According to DFT (PBEsol), Zr6MnSnPb [P-6] has a formation energy of -0.3 eV/atom.